DFT results

| Crystal | Symmetry | Case | Theory | Remark | CBM depth below vacuum [eV] |
|---|---|---|---|---|---|
| BaCrS2 | P4/nmm | (100) surface, 9.1 Å film | HSE06 | doubtful | 2.78 |
| MoCs$_2$OCl$_5$(100) surface | I4mm | film 10.7 angstroms in thickness | PBEsol | - | 4.80 |
| ordered In$_{0.25}$Ga$_{0.25}$Al$_{0.5}$P$_{0.5}$Sb$_{0.5}$(010) surface | Cm | film 8.3 angstroms in thickness | r2SCAN | - | 3.71 |
| TmNaS$_2$O$_8$(010) surface | P2$_1$/m | film 10.3 angstroms in thickness | HSE06 | - | 4.05 |
| HfTe2Cl2 | C2/m | (001) surface, 12.9 Å film | PBEsol | - | 4.70 |
| Ce2N2Se | P-3m1 | (11-20) surface, 7.8 Å film | TASK | - | 2.65 |
| SiSSe | P2$_1$/c | ultrathin sheet, 1L | mTASK | - | 2.14 |
| TlNiGaF6 | P312 | (11-20) surface, 10.4 Å film | PBEsol | - | 5.18 |
| SrSnTeO6 | P312 | (11-20) surface, 8.0 Å film | rVV10 | - | 5.20 |
| LiO(001) surface | Pnma | film 6.2 angstroms in thickness | r2SCAN | - | 1.86 |
| Ca5MgS6 | C2/m | (010) surface, 11.8 Å film | LDA | - | 2.40 |
| TaZn$_2$N$_3$(100) surface | Cmc2$_1$ | film 14.6 angstroms in thickness | HISS | - | 2.63 |